{"formula": "S₃SeSnTi", "sg": "Pm", "xc": "rev-vdW-DF2", "volume [Å³ per atom]": 22}
{"formula": "monoclinic Cu2SiS3", "sg": "Cc", "xc": "HSE06", "lattice constant a [Å]": 6.350, "lattice constant b [Å]": 11.23, "lattice constant c [Å]": 6.300, "β of the conventional cell [°]": 107.8, "observed": "a = 5.29, c = 10.156 Å (low-temperature form, 298 K, on the paper's own axes)"}
{"formula": "BaSrCa2Sb2O", "sg": "I4mm", "xc": "MS0", "hole mass (harmonic mean over directions) [m_e]": 0.266}
{"formula": "InTa₃", "sg": "Pm-3n", "case": "Cd_In defect, site fraction 1/8", "xc": "MACE-MPA-0 (machine-learned potential)", "substitution energy [eV]": 0.4}
{"formula": "AuMg₂Pt", "sg": "R-3m", "xc": "WC", "density of states within about 0.4 eV of the Fermi level [states/eV per atom]": 0.377}
{"formula": "Mg3CuAl3Ge2", "sg": "P-62m", "case": "(10-10) surface, 17.4 Å film", "xc": "r2SCAN+D3(BJ)", "surface energy [J/m²]": 1.1}
{"formula": "AuBaCu₂Pt₂", "sg": "Cccm", "xc": "HSE06", "density of states within about 0.4 eV of the Fermi level [states/eV per atom]": 0.245, "shear modulus (Hill average) [GPa]": 39.95, "Young's modulus (Hill average) [GPa]": 106.2, "highest zone-centre vibration of the computed cell [cm⁻¹]": 203.3, "energy of mixing from BaPt2Au3 and BaPt2Cu3 in the P6/mmm structure [meV/atom]": -15.12, "Poisson's ratio (Hill average)": 0.330}
{"formula": "Ba₄SrTe₅", "sg": "Fmmm", "case": "As_Te defect (next to 5 Ba and 1 Sr), site fraction 1/15", "xc": "r²SCAN", "computed widest gap near the Fermi level [eV]": 1.673, "computed gap between filled and empty levels [eV]": 0.000}
{"formula": "InGaSeTe", "sg": "P3m1", "case": "sheet, 3 layers", "xc": "TASK", "remark": "doubtful", "ionization potential [eV]": 5.5}
{"formula": "BrCaHS", "sg": "P6₃mc", "case": "(11-20) facet, film thickness 10.8 Å", "xc": "r²SCAN", "electron affinity [eV]": 1.8}
{"formula": "Ca₃Ge₂In₃Ni", "sg": "P-62m", "xc": "r²SCAN", "volume [Å³ per atom]": 22}
{"formula": "Au₂GaTi", "sg": "P4/mmm", "case": "neutral Vac_Au defect, 32-atom supercell, referenced to the pure elements", "xc": "r²SCAN", "remark": "doubtful: it includes the strain energy of another functional's geometry", "defect formation energy [eV]": 0.7}
{"formula": "Ca₄ScTe₈Y₃", "sg": "R-3m", "xc": "PBEsol", "density of states within about 0.4 eV of the Fermi level [states/eV per atom]": 0.462}
{"formula": "SiTaV", "sg": "P-62m", "xc": "PBEsol", "net moment [μB per atom]": 0.1}
{"formula": "AsCrPd", "sg": "P-62m", "xc": "PET-OMat-S (machine-learned potential)", "volume [Å³ per atom]": 15}
{"formula": "C₃Ge₃Si₅Sn", "sg": "Pmm2", "case": "neutral Vac_C defect (site 3 of 3), 48-atom supercell, referenced to the pure elements", "xc": "r²SCAN", "defect formation energy [eV]": 1.1}
{"formula": "Ca3Pd4Sn2", "sg": "C2/m", "case": "(010) surface, 6.8 Å film", "xc": "HSE06", "remark": "doubtful: it includes the strain energy of another functional's geometry", "surface energy [J/m²]": 1.0}
{"formula": "Pb₄SSeTe₂", "sg": "P4mm", "xc": "PBEsol", "volume [Å³ per atom]": 30}
{"formula": "AsBi₂In₂Sr₂", "sg": "C2/m", "case": "neutral Vac_As defect, 28-atom supercell, referenced to the pure elements", "xc": "r²SCAN", "defect formation energy [eV]": 2.0}
{"formula": "SiW", "sg": "P4/nmm", "case": "(101) facet, film thickness 11.0 Å", "xc": "HSE06", "computed band gap [eV]": 0.0}
{"formula": "S₃SnTeZr", "case": "2D slab", "xc": "HSE12s", "computed band gap [eV]": 0.0}
{"formula": "Ni5Ru3", "sg": "Amm2", "xc": "r²SCAN", "density [g/cm³]": 10.59, "mean distance to the nearest neighbour [Å]": 2.504, "lattice constant a [Å]": 4.125, "lattice constant b [Å]": 5.140, "lattice constant c [Å]": 8.823, "mean distance from Ru to its 12 nearest neighbours [Å]": 2.553}
{"formula": "rock-salt zirconium nitride", "sg": "Fm-3m", "case": "In_Zr defect, site fraction 1/16", "xc": "PBEsol", "substitution energy [eV]": 5.3}
{"formula": "O₁₂Y₄Zr₃", "sg": "P-1", "case": "vanadium replacing Zr (site 2 of 2), site fraction 1/6", "xc": "r2SCAN+rVV10", "remark": "doubtful: it includes the strain energy of another functional's geometry", "substitution energy [eV]": 4.0}